DFT results

* ordered Cd<sub>0.25</sub>Zn<sub>0.75</sub> (Pmm2): revTPSS density of states within about 0.2 eV of the Fermi level 0.267 states/eV per atom, mean Fermi velocity 11.09 10⁵ m/s